Simulation summary

amorphous SiO₂ with 4.1×10¹⁴ OH/cm², full inhibitor layer of trimethoxy(phenyl)silane (bound by SiPh(OMe)3 + H* → SiC8H11O2* + CH4O), 1.45 nm² supercell, coverage of 2.1 molecules/nm²
functional: r²SCAN+rVV10
remark: one patch of a glass that a learned potential made; the slab has a lower form; this layer may not form
diameter of the largest hole left once the weakest-bound molecule is removed: 5.1 Å
vdW surface coverage fraction: 0.90
largest pinhole diameter: 2.0 Å
mean vertical distance from the surface to the molecules' topmost atoms: 5.2 Å

wurtzite GaN, (0001) film at +3% biaxial strain, uniform polarization reversal through the layered hexagonal structure
functional: DFT (LDA)
remark: not checked against measurements
ferroelectric switching energy barrier: 438.9 meV per formula unit

cyclo[CH(SiH3)CHCHCHCH] adsorbed on Sc/Si-terminated ScSi(010) (axes c < a < b)
functional: detailed balance with unit sticking on RPBE//rev-vdW-DF2
remark: the same calculation in rev-vdW-DF2 missed its lab check on binding energies; the program warned about an electronic state
lg(k_des/s⁻¹) at T = 200 °C: 8.7
lg(k_des/s⁻¹) at T = 300 °C: 10.3
lg(k_des/s⁻¹) at T = 400 °C: 11.5

the reaction CH3N* → CH2N* + H* on Si-terminated TiSi(210) (axes b < c < a)
functional: optB88-vdW//rev-vdW-DF2
remark: not checked against measurements
ΔEr (each adsorbed species calculated separately): 0.56 eV

amorphous Ga2O3, metal with the most spin at an O vacancy (charge +1)
functional: HSE06 on r²SCAN geometries
remark: not checked against measurements; a learned potential made the glass; this method's Ga and In couplings were 30 to 70% too small in two measured radicals; the isotropic part lacks core polarization; such forms are almost never the stable ones; some sites may ionize in a larger cell; some sites aren't minima in HSE06
isotropic ⁶⁹Ga hyperfine coupling (mean over 35 sites where that is Ga): 2752 MHz
isotropic ⁶⁹Ga hyperfine coupling (lowest of 35 sites where that is Ga): 1119 MHz
isotropic ⁶⁹Ga hyperfine coupling (highest of 35 sites where that is Ga): 5423 MHz
scatter (1σ) of the isotropic ⁶⁹Ga hyperfine coupling (over 35 sites where that is Ga): 1053 MHz
isotropic ⁶⁹Ga hyperfine coupling (mean over the 26 sites where it's bonded to 3 O): 3010 MHz
isotropic ⁶⁹Ga hyperfine coupling (mean over the 8 sites where it's bonded to 4 O): 2034 MHz

SnMo6Se8 (R-3), r2SCAN structure
functional: PBEsol + Boltzmann transport with a constant mean free path
remark: the same calculation in r2SCAN missed its lab check; the mean Hall coefficient's sign depends on the scattering that is assumed
weak-field ordinary Hall coefficient at 295 K with the magnetic field along the a axis: 8.16 ×10⁻¹⁰ m³/C
RH (ordinary, B → 0, B ∥ c, T = 295 K, negative if electron-like): -2.12 ×10⁻¹⁰ m³/C
direction-averaged ordinary low-field Hall coefficient RH at 295 K (negative for electrons): 4.74 ×10⁻¹⁰ m³/C

Hf₀.₅Zr₀.₅O₂, tetragonal, S.G. P42/nmc, cation sites 12.5% La and 12.5% Ta, fully relaxed, single Hf₁₂Zr₁₂La₄Ta₄O₆₄ SQS
functional: DFT-PBEsol
remark: not checked against measurements; the tetragonal cell is distorted, and is tetragonal only on average
smallest of the three pseudocubic lattice parameters: 5.150 Å
intermediate-length cell edge in the pseudocubic setting: 5.164 Å
longest pseudocubic lattice parameter: 5.190 Å

hafnium-doped wurtzite GaN (18.8% of the cation sites) with 6.25% compensating cation vacancies, fully relaxed, single Ga₃₆Hf₉N₄₈ SQS
functional: r²SCAN+rVV10
average volume per cation: 23.74 Å^3
c/a axial ratio: 1.580
average internal cell parameter u, in units of c: 0.3948

amorphous indium gallium zinc oxide with an atomic ratio of In:Ga:Zn = 3:1:1, O atom (bonded to 3 In and 1 Ga; 3.17 Å from the defect) at an O vacancy holding one H (charge +1; as H on metal; the missing O was bonded to 2 In and 1 Zn; nearest metals In at 1.8 Å, Zn at 1.9 Å, In at 2.1 Å, In at 3.3 Å and Zn at 3.4 Å)
functional: DFT (r2SCAN)
remark: not checked against measurements; a learned potential made the glass; includes a lasting rearrangement of the glass; without the cell's charged background, about 0.2 eV higher per unit of positive charge; with the core hole its sign may differ
initial-state O 1s core-level binding energy shift relative to the O average in the defect-free film: -0.02 eV
initial-state chemical shift of the O 1s XPS binding energy from the same atom's defect-free value: 0.13 eV

indium monophosphide, indium-site sodium
functional: r²SCAN+rVV10 with HSE06 band edges + a polaron self-interaction correction
remark: may be too deep
(−/2−) CTL above the VBM: 0.74 eV
(−/2−) CTL below the CBM: 0.67 eV

the gas-phase dissociation NiCl2(NH3) → NiCl(NH3) + Cl
functional: B2GP-PLYP-D3(BJ)//ωB97X-D3(BJ)
remark: not checked against measurements
D_0: 2.77 eV

NH₂NH adsorbed on NH-precovered Ru(0001) with 5.9 NH per nm², A = 1.02 nm²
functional: optB88-vdW//rev-vdW-DF2
remark: the same calculation in rev-vdW-DF2 missed its lab check on clean surfaces
formation energy relative to NH₃(g) and H₂(g): 0.62 eV
coverage-induced change in adsorption energy from the clean surface (positive if weaker): 0.54 eV

m-hafnium(IV) oxide, carbon interstitial
functional: DFT (r2SCAN)
Bader charge of the C atom in charge state +4: 2.27 e
Bader charge of the C atom in charge state +2: 1.17 e
Bader charge of the C atom in charge state +1: 0.54 e
Bader charge of the C atom in charge state 0: -0.04 e

SiH2CH3 adsorbed on Si-terminated PtSi(011) (axes b < a < c)
functional: rev-vdW-DF2
q_Bader(ads): 0.23 e
adsorption-induced work function change at a coverage of one adsorbate per 1.58 nm²: -0.18 eV
highest-frequency harmonic mode of the adsorbate: 3022 cm⁻¹

ScNi₂Si₂ (I4/mmm, No. 139)
functional: DFT-PBEsol
remark: not checked against measurements
G/A (ballistic) across (001): 0.994 ×10¹⁵ S/m²
G/A (ballistic) across (100): 0.745 ×10¹⁵ S/m²
G/A (ballistic) across (110): 0.704 ×10¹⁵ S/m²
G/A (ballistic) across (101): 0.793 ×10¹⁵ S/m²
G/A (ballistic) across (111): 0.734 ×10¹⁵ S/m²
ballistic conductance per area, mean over all planes: 0.836 ×10¹⁵ S/m²

Σ5 (430)/(100)[001] asymmetric tilt grain boundary in CsCl-type RhAl
functional: DFT (r2SCAN)
largest interstitial site radius, taken to the nearest atomic centre rather than the atom's surface: 2.17 Å

β-Si₃N₄(0001) with 6.0 NH₂/nm² and 6.0 NH/nm², band of the antisymmetric deformation of CH3 bonded to N (4 modes per cell) at the reacting site after the step N-H* + SiMe3(NMe2) → N-SiMe2(NMe2)* + CH4, simulation cell of 1.5 nm²
functional: r²SCAN+rVV10
remark: the product may have lower forms
relative weight of the specified vibration in the band: 77 %

theta-aluminum(III) oxide, oxygen-site nitrogen, charge 0, spin 1/2, on the O site with 3 Al at a mean 1.79 Å, about Cs symmetry, nucleus: Al with 5 O at 1.88 to 2.02 Å and 1 N at 1.91 Å, 1.91 Å from the atom with the most spin
functional: hybrid DFT (HSE06)
remark: the isotropic part lacks core polarization
²⁷Al principal hyperfine constant Aii (smallest in magnitude): -27.7 MHz
²⁷Al principal hyperfine constant Aii (middle in magnitude): -29.7 MHz
²⁷Al principal hyperfine constant Aii (largest in magnitude): -30.3 MHz

bare (110) face of molybdenum, reaction Mo(NtBu)2(NMe2)2 → Mo(NtBu)2(NMe2)* + NMe2* (Mo(NtBu)2(NMe2)2 = bis(tert-butylimido)bis(dimethylamido)molybdenum) at a full inhibitor layer of pyridine (bound by pyridine → C5H4N* + ½ H2; 4.6 per nm²), less one molecule per cell,, supercell area of 1.54 nm²
functional: r²SCAN+rVV10
remark: not checked against measurements
adsorbed-product state energy with respect to the isolated reactants: -0.22 eV

one He atom on free-standing monolayer h-BN with a six-atom hole (one ring) whose 6 rim atoms each carry one H, saddle-point configuration for penetration
functional: r²SCAN+rVV10
highest harmonic normal-mode frequency of the guest with all host atoms fixed: 394 cm⁻¹
ω_harm of the guest (2nd highest mode, fixed sheet): 377 cm⁻¹
imaginary frequency along the reaction coordinate with the sheet fixed: 215 cm⁻¹

amorphous InGaZnO₄ with 6.9×10¹⁴ OH/cm², reaction O-H* + HfCl4 → O-HfCl3* + HCl, 1.16 nm² supercell, gas pressure 10 Pa
functional: transition-state theory on r²SCAN+rVV10
remark: this method missed its lab check on sticking probabilities; one patch of a glass that a learned potential made; the slab has a lower form
log kb (base 10, backward reaction, s⁻¹) at 250 °C: 10.9
log10 of the reaction probability at 250 °C: 0.0

reaction Ni(iPr-amd)* → Ni* + iPr-amd* on Ni-terminated δ-Ni2Si(100) (axes b < a < c), iPr-amd: N,N'-diisopropylacetamidinate
functional: harmonic transition-state theory on r²SCAN+rVV10//rev-vdW-DF2
remark: the same calculation in rev-vdW-DF2 missed its lab check on barriers
log10 of the forward rate coefficient in s⁻¹ at 200 °C: 6.7
log10 of the forward rate coefficient in s⁻¹ at 300 °C: 7.8
log10 of the forward rate coefficient in s⁻¹ at 400 °C: 8.6
log10 of the reverse rate constant in s⁻¹ at 300 °C, per site at unit coverages: 9.3

a-InGaO (In:Ga = 3:1), O atom (neighbours In at 2.17 Å (which has 4 O), In at 2.20 Å (6 O), In at 2.21 Å (5 O), In at 2.42 Å (5 O); 2.63 Å from the defect) at an O vacancy (charge 0; the missing O was bonded to 3 In; nearest metals In at 1.8 Å, In at 2.2 Å, In at 2.3 Å, In at 2.8 Å and Ga at 3.8 Å)
functional: LAK on r²SCAN geometries
remark: such values missed their lab check; a learned potential made the glass
oxygen-17 quadrupolar coupling C_Q: -2.92 MHz
electric field gradient asymmetry parameter: 0.78

the gas-phase reaction Ba(OiPr)2 → Ba(OH)(OiPr) + propene
functional: transition-state theory on r²SCAN-D4//PBE0-D3(BJ)
remark: not checked against measurements
log10 of the high-pressure-limit rate constant in s⁻¹ at 200 °C: -14.2
log10 of the high-pressure-limit rate constant in s⁻¹ at 300 °C: -9.4
log10 of the high-pressure-limit rate constant in s⁻¹ at 400 °C: -5.9